Simulation summary

r2SCAN+rVV10 gives the band of the bend of OH bonded to Si (one mode per cell) at the reacting site before the step O-H* + SiMe3(NMe2) → O-SiMe3* + HNMe2 on fully passivated Si(100)-2×1 with one OH on each dimer atom along one side of the row and one H on each along the other (1.2 nm² supercell) a harm. freq. of 902 cm⁻¹ and a harmonic wavenumber with deuterium substituted for hydrogen of 663 cm⁻¹.
r2SCAN+rVV10 gives the band of the O-H stretch of hydrogen-bonded OH bonded to Si (one mode per cell) at the reacting site after the step O-MoCl4* + H2O → O-MoCl3(OH)* + HCl (earlier: MoCl5 binds at O-H and loses Cl as HCl) on SiO2(101) (α-cristobalite, 4.9 single silanols/nm²) (1.6 nm² supercell) (remark: such values missed their lab check in r2SCAN+rVV10; the product may have lower forms) a harm. freq. of 3651 cm⁻¹ and a harmonic wavenumber with deuterium substituted for hydrogen of 2660 cm⁻¹.